Calculated properties

At the PET-MAD-S 1.6 (machine-learned potential) level, GeSi5C5Sn (space group Pm) (+1% biaxial strain in the (001) plane) shows a volume per atom of 13 A^3/atom.